monoclinic K4Pb2Bi3Sb [Cm] by optB86b-vdW (remark: doubtful: it includes the strain energy of another functional's geometry) => energy of mixing from K2PbSb2 and K2PbBi2 in the Ibam structure 0.468 meV/atom